DFT results

When Ti-doped monoclinic ZrO2 (P21/c) with 25% of cation sites substituted (0 GPa, Zr24Ti8O64 quasirandom supercell, single configuration) is calculated with HSE06 (remark: not checked against measurements), the calculated energy gap (counting any defect levels) is 4.53 eV.
When the etch step (*O)SiF3 + HBr(g) → *OH + SiBrF3(g) (HBr breaking the last Si-O back bond; once the site has reacted with 1 HF) on α-quartz SiO2(0001) with 9.7 geminal silanols per nm² (1.44 nm² cell) is calculated with HSE06-D3(BJ)//r²SCAN+rVV10 with a ωB97M-V cluster correction (remark: r2SCAN+rVV10 missed its lab check on barriers), the reaction barrier measured from the adsorbed initial state is 1.63 eV, the saddle-point energy relative to the separated-reactant asymptote is 1.38 eV, the reverse barrier from the adsorbed products is 1.39 eV and the overall energy barrier (largest increase from any state to a subsequent one, including desorption) is 1.63 eV.
When Ru on the Al site in RuAl [No. 221] is calculated with PBEsol + dilute-defect thermodynamics with r²SCAN vibrations (remark: not checked against measurements; uses lower magnetic states in which it wasn't relaxed), the log10 of the equilibrium defect site fraction (per lattice site) at 400 °C, on-stoichiometry is -8.1, the log10 of the equilibrium defect site fraction (per lattice site) at 400 °C, 0.2 at.% Al excess is -13.4 and the log10 of the equilibrium defect site fraction (per lattice site) at 400 °C, 0.2 at.% Ru excess is -2.7.
We ran r²SCAN on an O atom (bonded to 1 In, 1 Ga and 1 Zn; 3.62 Å from the defect) at interstitial H (charge +1; as a hydroxyl; nearest metals Zn at 2.5 Å, In at 2.5 Å, Zn at 2.8 Å, In at 2.8 Å and Zn at 2.8 Å) in amorphous In-Ga-Zn-O (In:Ga:Zn = 1:3:6) (remark: not checked against measurements; a learned potential made the glass; without the cell's charged background, about 0.2 eV higher per unit of positive charge; with the core hole its sign may differ) and found that its initial-state O 1s core-level shift (CLS) from the mean O binding energy in the defect-free film is 0.39 eV and its initial-state oxygen 1s core-electron binding energy minus that of the same atom without the defect is -0.25 eV.
We ran RPBE//rev-vdW-DF2 on the reaction NH3* + Cl* → NH2* + HCl* on Si-terminated CoSi2(111) (remark: not checked against measurements) and found that its energy change of the surface reaction, each species adsorbed on its own is 0.60 eV.
When cyclo[CH2CH2CH2CH2CH2CH2CH2CH2] adsorbed on Si-terminated IrSi(011) (axes b < a < c) is calculated with rev-vdW-DF2, the maximum C–C bond distance in the adsorbate is 1.54 Å.
We ran PBE0-D3(BJ) on the gas-phase reaction WEtF5 → WF5 + Et and found that its initial-state W-C bond length for the ligand that is lost is 2.104 Å, its Wiberg-Mayer bond order to the leaving group (total) is 0.90, its relaxed force constant of the breaking bond is 218 N/m, its total Bader charge of the departing ligand in the reactant complex is -0.17 e and its ΔE_elec for dissociation into unrelaxed fragments is 294 kJ/mol.
When an O atom (bonded to 1 In, 1 Ga and 1 Zn at 1.79 to 2.11 Å) in a-InGaZnO4 at a low density of 4.75 g/cm³ (defect-free, melt-quenched sample 5) is calculated with HSE06 on r²SCAN geometries (remark: such values missed their lab check; a learned potential made the glass), the ¹⁷O NMR quadrupolar coupling parameter C_Q is 5.50 MHz.
We ran rev-vdW-DF2 on CH3CH(CH2)OH adsorbed on W(110) and found that its nearest-neighbour C_ads–W_surf distance is 2.34 Å, its nearest-neighbour H_ads–W_surf distance is 2.15 Å, its nearest-neighbour O_ads–W_surf distance is 2.21 Å, its C–C bond length in the adsorbate is 1.52 Å and its C–O bond length in the adsorbate is 1.48 Å.
When N_O in amorphous In-Ga oxide (In:Ga = 1:2) (at an O site with original bond lengths of 1.84 and 1.88 Å (Ga–O) and 2.17 Å (In–O)) is calculated with r²SCAN (remark: a learned potential made the glass; not checked against measurements, and a related check on crystals missed; a single hole may be bound too weakly; one site in one model), the (−1/0) acceptor level below the conduction band is 0.63 eV and the (−1/0) acceptor level above the valence band is 1.08 eV.
When the gas-phase reaction Ir(dmae)3 → Ir(dmae)2 + dmae (dmae: 2-dimethylaminoethoxo) is calculated with a collision-limit estimate on ωB97M(2)//PBE0-D3(BJ) (remark: not checked against measurements; the functionals disagree widely), the common logarithm of an upper bound on the high-pressure-limit rate constant in s⁻¹ at 200 °C is -3.7, the common logarithm of an upper bound on the high-pressure-limit rate constant in s⁻¹ at 300 °C is 0.9 and the common logarithm of an upper bound on the high-pressure-limit rate constant in s⁻¹ at 400 °C is 4.1.
When a C atom (in C8H10O2Ru; bonded to O and Ru; C-O 1.20 Å, C-Ru 1.84 Å) of the adsorbed product of the step Ru(dmbd)(CO)3 → Ru(dmbd)(CO)2* + CO* (dmbd = 2,3-dimethylbutadiene) on clean (100)-oriented TiN surface (coverage = 0.86/nm2) is calculated with r²SCAN ΔSCF on r²SCAN+rVV10 geometries (remark: its lab check passed, but had no case like this; the product may have lower forms), the EB(C 1s) (EF = 0, calibrated to one experimental line) is 285.78 eV.
When an In atom (bonded to 6 O; 3.49 Å from the defect) at an O vacancy holding two H (charge 0; as two H on metals; the missing O was bonded to 4 In; nearest metals In at 2.1 Å, In at 2.2 Å, In at 2.6 Å, In at 2.6 Å and In at 3.5 Å) in amorphous indium-gallium oxide (2:1 In:Ga) is calculated with r²SCAN (remark: such values missed their lab check, which had only other elements; a learned potential made the glass), the ¹¹⁵In quadrupolar coupling constant C_Q is -86 MHz and the ηQ is 0.34.
When an N atom (bonded to 3 Ga at 1.87 to 1.98 Å and 1 Al at 1.94 Å; 3.2 Å from the defect's centre; 6.1 Å into the Al0.25Ga0.75N from the interface at the N face (000-1) of Al0.25Ga0.75N) at an N vacancy (charge +3; 6.1 Å into the Al0.25Ga0.75N from the interface at the N face (000-1) of Al0.25Ga0.75N) in a stack of Al2O3 on (0001) Al0.25Ga0.75N is calculated with HSE06 ΔSCF (remark: atoms' shifts narrowly missed their lab check; one small model of the interface; the glass has partly ordered), the N 1s XPS chemical shift relative to the average binding energy inside defect-free Al0.25Ga0.75N is 1.39 eV.
We ran PBE0-D3(BJ)//ωB97X-D3(BJ) on the gas-phase dissociative electron attachment e⁻ + MgCp(SH) → MgCp⁻ + SH (remark: not checked against measurements) and found that its thermodynamic energy threshold E_thr at 0 K is 2.64 eV.
We ran r²SCAN on r²SCAN+rVV10 geometries on a free-standing (001) slab of polar orthorhombic (Pca21) HfO2 with 6 cation layers (polar axis c, with 2 × (O added as a peroxide) on each face per 26 Å² cell, faces named by its polarization as cut) (remark: not checked against measurements; the film left that phase as it relaxed, and what it became depends on the search) and found that its slab energy in excess of the bulk crystal and free O2 at 0 K, divided by the total area of both surfaces is 2.018 J/m2, its excess energy over the bulk monoclinic (P21/c) polymorph and free O2 molecules at 0 K is 611.7 meV per cation and its vacuum level difference between the polar faces (positive minus negative) is 0.00 eV.
We ran r²SCAN on an O atom (bonded to 2 In and 1 Ga; to 1 In, 1 Ga and 1 Zn without the defect; 2.64 Å from the defect) at interstitial H (charge -1; as H on metal; nearest metals Zn at 1.7 Å, In at 1.9 Å, Ga at 2.4 Å, Zn at 3.2 Å and In at 3.3 Å) in amorphous In-Ga-Zn oxide (In:Ga:Zn = 3:1:2) (remark: not checked against measurements; a learned potential made the glass; usually not the lowest form at this charge; without the cell's charged background, about 0.2 eV higher per unit of positive charge; with the core hole its sign may differ) and found that its initial-state O 1s core-level shift (CLS) from the mean O binding energy in the defect-free film is -0.35 eV and its initial-state oxygen 1s core-electron binding energy minus that of the same atom without the defect is -0.01 eV.
We ran r²SCAN on Zn at the coincidence interface of Ru(0001) with Al-terminated α-Al2O3(0001) (minimum-energy site, areal solute density 1/0.76 nm⁻², commensurate 3:1 surface cells, θ = 30°, ε(Al2O3) = -1.6%, -1.6%) (remark: an idealized interface, with no sites tried inside the Al2O3) and found that its nearest O neighbor distance of the Zn solute is 2.38 Å, its nearest Al neighbor distance of the Zn solute is 2.54 Å, its nearest Ru neighbor distance of the Zn solute is 2.64 Å and its Voronoi volume of the Zn solute is 13.7 Å^3.
When the gas-phase dissociative ionization e⁻ + TMCTS → C3H13O4Si4⁺ (SMILES C[SiH]1O[SiH]O[SiH](C)O[SiH](C)O1) (rearranged) + CH3 + 2 e⁻ (parent molecule: 2,4,6,8-tetramethylcyclotetrasiloxane) is calculated with ωB97M-V//ωB97X-D3(BJ) (remark: not checked against measurements), the thermodynamic energy threshold E_thr at 0 K is 9.53 eV.
We ran r²SCAN on P in an interstitial position in B4C [No. 8] (remark: this charge state isn't settled) and found that its P–C nearest-neighbour bond length for charge +3 is 1.64 Å, its P–C nearest-neighbour bond length for charge +2 is 1.82 Å, its P–B nearest-neighbour bond length for charge 0 is 1.83 Å, its P–B nearest-neighbour bond length for charge -1 is 1.82 Å and its P–B nearest-neighbour bond length for charge -3 is 1.80 Å.
We ran rev-vdW-DF2 on OH/Ni(111) (A = 0.85 nm²) and found that its electron work function at a surface coverage of 9.4 nm⁻² is 4.72 eV and its mean Bader charge per adsorbate at 9.4 per nm² is -0.51 e.
We ran r²SCAN+rVV10//rev-vdW-DF2 on CH3NH2* dissociation to CH3NH* + H* at the (111) surface of copper (remark: not checked against measurements) and found that its energy change of the surface reaction, each species adsorbed on its own is 0.46 eV.
We ran PBEsol on a periodic stack of TiO2 and SnO2 (100) layers sharing one rutile lattice (1/3 cation-layer period, stress-free, P2 symmetry) (remark: not checked against measurements) and found that its minimum Γ-point optical phonon wavenumber (24-atom cell, without LO/TO splitting) is 100 1/cm and its maximum optical phonon frequency at Γ (24-atom cell, LO–TO splitting neglected) is 764 1/cm.
When the Sb_Ta defect 4.0 Å beneath the Al-terminated (110) surface of Al3Ta (relaxed Sb position: off-site) is calculated with BEEF-vdW on rescaled rev-vdW-DF2 geometries (remark: the same calculation in rev-vdW-DF2 missed its lab check on pure metals), the ΔE_sub (Sb from SbH3(g) − 3/2 H2(g), Ta to Ta(s)) is 1.76 eV.
We ran LDA on r²SCAN+rVV10 geometries on a zero-bias MIM junction of FE ZrO2(001) (Pca2_1) with Ir(111) on both sides (thickness 8 cation planes, fcc-Ir strained in plane to the ferroelectric, atomically sharp interfaces, monodomain, polarization with respect to the cubic fluorite phase) (remark: the same calculation in r2SCAN+rVV10 missed its lab check; the electrode is strained by up to 6.2%; includes any change in the interface's bonding) and found that its Φn(P away from electrode) − Φn(P toward electrode) is 0.27 eV.
When electron-impact ion-pair formation from gas-phase WH4 giving rearranged WH3⁺ and H⁻ is calculated with ωB97M-V//ωB97X-D3(BJ) (remark: not checked against measurements; a ground state's spin is unsure), the thermodynamic energy threshold E_thr at 0 K is 10.81 eV.
We ran harmonic transition-state theory on RPBE//rev-vdW-DF2 on the reaction Mo(CH2CHCH2)Cp(CO)2* + O* → Mo(CH2CCH2)Cp(CO)2* + OH* on Mo(111) and found that its log10 of the forward rate constant in s⁻¹ at 200 °C, per site at unit coverages is 5.8, its log10 of the forward rate constant in s⁻¹ at 300 °C, per site at unit coverages is 7.1, its log10 of the forward rate constant in s⁻¹ at 400 °C, per site at unit coverages is 8.0 and its base-10 logarithm of the per-site reverse rate constant in s⁻¹ at 300 °C and unit coverages is -3.2.
When SiO on Ru(10-11) is calculated with r²SCAN+rVV10//rev-vdW-DF2 (remark: the same calculation in rev-vdW-DF2 missed its lab check), the ΔE_ads (negative for stable adsorption) is -4.05 eV and the formation energy taking H2O(g), SiH4(g) and H2(g) as reference states is -2.29 eV.
We ran r²SCAN+rVV10 on the reaction [C5H7O2]* + HfCl4 → Cl* + [C5H7O2]HfCl3* at a full inhibitor layer of acetylacetone (enol) (bound by Hacac → C5H7O2* + ½ H2; 2.7 per nm²) on bare Co(0001) (1.47 nm² cell) (remark: not checked against measurements) and found that its reaction energy from the separated reactants to the adsorbed products is -1.12 eV.
We ran rev-vdW-DF2 on r²SCAN+rVV10 geometries on the reaction Si-C + HF → Si-F + H-C of one molecule with one Si-C bond in amorphous Si36N22C28H54 (SiCN:H, [H] = 39 at.%) (one site picked for a low-lying TS, d(Si–C) = 1.92 Å, attacked Si bound to 2 N + 2 C, leaving C to 1 H + 3 Si, ∠Si–C–X = 93°, 102°, 146°) (remark: the same calculation in r2SCAN+rVV10 missed its lab check on reaction energies; the glass is a bond-switching model) and found that its energy of reaction from the separated gas molecule and glass, negative when energetically favored is -1.46 eV.
When Be-doped tetragonal (P42/nmc) Hf0.5Zr0.5O2 with Be on 6.25% of cation sites and compensating vacancies on 3.12% of O sites (0 GPa, Hf15Zr15Be2O62 quasirandom supercell, single configuration) is calculated with r²SCAN+rVV10 (remark: not checked against measurements), the shortest lattice parameter of the pseudocubic cell is 5.049 Å, the bpc (apc ≤ bpc ≤ cpc) is 5.062 Å and the longest edge of the pseudocubic cell is 5.156 Å.
We ran optB88-vdW//rev-vdW-DF2 on surface-bound MoNF4 on (001)-oriented, Mo/N-terminated beta-phase Mo2N (remark: the same calculation in rev-vdW-DF2 missed its lab check) and found that its ΔEf [Mo(s), HF(g), NH3(g), H2(g) reference] is -5.56 eV.